{"compound": "Lu2ZrO5", "space_group": "Cmcm", "system": "temperature: 300", "method": "HSE06 hybrid DFT", "largest principal value of the lattice thermal conductivity tensor at room temperature (HSE06, phonon BTE) [W/(m·K)]": 14.19, "mean lattice contribution to the thermal conductivity at room temperature with all elements monoisotopic (Boltzmann equation, HSE06) [W/(m·K)]": 12.08, "relative weight of the four-phonon channel in the scattering of phonons that carry heat, from HSE06-based Boltzmann transport at room temperature [%]": 5.1, "Λ at κ_cum/κ_L = 0.5 (HSE06 phonon BTE, 300 K) [nm]": 89.5, "κ_lat (a axis, 300 K, HSE06 BTE) [W/(m·K)]": 12.87, "κ_L along b at room temperature (BTE, HSE06) [W/(m·K)]": 9.09}
{"compound": "CuGeAsS", "space_group": "R3m", "system": "temperature: 300", "method": "HSE06 hybrid DFT", "largest principal value of the lattice thermal conductivity tensor at room temperature (HSE06, phonon BTE) [W/(m·K)]": 13.03, "mean lattice contribution to the thermal conductivity at room temperature with all elements monoisotopic (Boltzmann equation, HSE06) [W/(m·K)]": 12.02, "relative weight of the four-phonon channel in the scattering of phonons that carry heat, from HSE06-based Boltzmann transport at room temperature [%]": 14.9, "Λ at κ_cum/κ_L = 0.5 (HSE06 phonon BTE, 300 K) [nm]": 156.1, "κ_lat (a axis, 300 K, HSE06 BTE) [W/(m·K)]": 13.03, "κ_L along b at room temperature (BTE, HSE06) [W/(m·K)]": 13.03}
{"compound": "ordered AgBSe0.5S1.5", "space_group": "C2", "system": "temperature: 300", "method": "HSE06 hybrid DFT", "largest principal value of the lattice thermal conductivity tensor at room temperature (HSE06, phonon BTE) [W/(m·K)]": 1.96, "mean lattice contribution to the thermal conductivity at room temperature with all elements monoisotopic (Boltzmann equation, HSE06) [W/(m·K)]": 1.85, "relative weight of the four-phonon channel in the scattering of phonons that carry heat, from HSE06-based Boltzmann transport at room temperature [%]": 21.4, "Λ at κ_cum/κ_L = 0.5 (HSE06 phonon BTE, 300 K) [nm]": 9.6, "κ_lat (a axis, 300 K, HSE06 BTE) [W/(m·K)]": 1.61, "κ_L along b at room temperature (BTE, HSE06) [W/(m·K)]": 1.96}
{"compound": "B3 MgTe", "method": "HSE06 hybrid DFT", "largest principal value of the lattice thermal conductivity tensor at room temperature (HSE06, phonon BTE) [W/(m·K)]": 17.69}
{"compound": "Hf(CN2)2", "space_group": "Pbcn", "method": "HSE06 hybrid DFT", "largest principal value of the lattice thermal conductivity tensor at room temperature (HSE06, phonon BTE) [W/(m·K)]": 2.88, "increase in lattice thermal conductivity on isotopic purification at room temperature (HSE06) [%]": 0.56}
{"compound": "Sc2SnO5", "space_group": "Cmc21", "method": "HSE06 hybrid DFT", "largest principal value of the lattice thermal conductivity tensor at room temperature (HSE06, phonon BTE) [W/(m·K)]": 15.59, "increase in lattice thermal conductivity on isotopic purification at room temperature (HSE06) [%]": 0.83}
{"compound": "Hf2(CN2)N2", "space_group": "P-3m1", "system": "temperature: 300", "method": "HSE06 hybrid DFT", "largest principal value of the lattice thermal conductivity tensor at room temperature (HSE06, phonon BTE) [W/(m·K)]": 3.31, "mean lattice contribution to the thermal conductivity at room temperature with all elements monoisotopic (Boltzmann equation, HSE06) [W/(m·K)]": 3.31, "relative weight of the four-phonon channel in the scattering of phonons that carry heat, from HSE06-based Boltzmann transport at room temperature [%]": 23.9, "Λ at κ_cum/κ_L = 0.5 (HSE06 phonon BTE, 300 K) [nm]": 7.5, "κ_lat (a axis, 300 K, HSE06 BTE) [W/(m·K)]": 3.30, "κ_L along b at room temperature (BTE, HSE06) [W/(m·K)]": 3.30}
{"compound": "Cu2CdSnTe2S2", "space_group": "C2", "system": "temperature: 300", "method": "HSE06 hybrid DFT", "largest principal value of the lattice thermal conductivity tensor at room temperature (HSE06, phonon BTE) [W/(m·K)]": 4.09, "mean lattice contribution to the thermal conductivity at room temperature with all elements monoisotopic (Boltzmann equation, HSE06) [W/(m·K)]": 3.98, "relative weight of the four-phonon channel in the scattering of phonons that carry heat, from HSE06-based Boltzmann transport at room temperature [%]": 16.2, "Λ at κ_cum/κ_L = 0.5 (HSE06 phonon BTE, 300 K) [nm]": 122.1, "κ_lat (a axis, 300 K, HSE06 BTE) [W/(m·K)]": 3.95, "κ_L along b at room temperature (BTE, HSE06) [W/(m·K)]": 4.09}
{"compound": "Ba2ZnSb2", "space_group": "Ibam", "method": "HSE06 hybrid DFT", "largest principal value of the lattice thermal conductivity tensor at room temperature (HSE06, phonon BTE) [W/(m·K)]": 1.55}
{"compound": "MgSnN2", "space_group": "Pna2_1", "system": "temperature: 300, grain: 1", "method": "HSE06 hybrid DFT", "largest principal value of the lattice thermal conductivity tensor at room temperature (HSE06, phonon BTE) [W/(m·K)]": 48.93, "mean lattice contribution to the thermal conductivity at room temperature with all elements monoisotopic (Boltzmann equation, HSE06) [W/(m·K)]": 51.35, "relative weight of the four-phonon channel in the scattering of phonons that carry heat, from HSE06-based Boltzmann transport at room temperature [%]": 2.5, "Λ at κ_cum/κ_L = 0.5 (HSE06 phonon BTE, 300 K) [nm]": 409.3, "κ_lat (a axis, 300 K, HSE06 BTE) [W/(m·K)]": 46.25, "κ_L along b at room temperature (BTE, HSE06) [W/(m·K)]": 44.82}
{"compound": "CaNb2O6", "space_group": "Pbcn", "method": "HSE06 hybrid DFT", "largest principal value of the lattice thermal conductivity tensor at room temperature (HSE06, phonon BTE) [W/(m·K)]": 5.58}
{"compound": "CoScTe", "space_group": "F-43m", "system": "temperature: 300", "method": "HSE06 hybrid DFT", "largest principal value of the lattice thermal conductivity tensor at room temperature (HSE06, phonon BTE) [W/(m·K)]": 16.81, "mean lattice contribution to the thermal conductivity at room temperature with all elements monoisotopic (Boltzmann equation, HSE06) [W/(m·K)]": 17.65, "relative weight of the four-phonon channel in the scattering of phonons that carry heat, from HSE06-based Boltzmann transport at room temperature [%]": 4.7, "Λ at κ_cum/κ_L = 0.5 (HSE06 phonon BTE, 300 K) [nm]": 45.5, "κ_lat (a axis, 300 K, HSE06 BTE) [W/(m·K)]": 16.81, "κ_L along b at room temperature (BTE, HSE06) [W/(m·K)]": 16.81}
{"compound": "AgCu2PS4", "space_group": "Pmn21", "system": "temperature: 300", "method": "HSE06 hybrid DFT", "largest principal value of the lattice thermal conductivity tensor at room temperature (HSE06, phonon BTE) [W/(m·K)]": 1.18, "mean lattice contribution to the thermal conductivity at room temperature with all elements monoisotopic (Boltzmann equation, HSE06) [W/(m·K)]": 1.14, "relative weight of the four-phonon channel in the scattering of phonons that carry heat, from HSE06-based Boltzmann transport at room temperature [%]": 22.5, "Λ at κ_cum/κ_L = 0.5 (HSE06 phonon BTE, 300 K) [nm]": 67.7, "κ_lat (a axis, 300 K, HSE06 BTE) [W/(m·K)]": 1.18, "κ_L along b at room temperature (BTE, HSE06) [W/(m·K)]": 1.07}